Compound, Theory, Remark, ΔE for moving the solute from its most stable bulk Cu site to the segregation site (negative = downhill) [eV]
cadmium diffusion along the Σ5 (210)[001] symmetric tilt grain boundary in fcc copper, RPBE, the same calculation in r2SCAN missed its lab check; may depend on the cell's width, -0.75